monoclinic ScSnTe3 (P21/m) by r²SCAN+rVV10 → reflectance at a wavelength of 450 nm 39 %, reflectance at a wavelength of 550 nm 37 %, reflectance at a wavelength of 633 nm 36 %, reflectance at a wavelength of 650 nm 36 %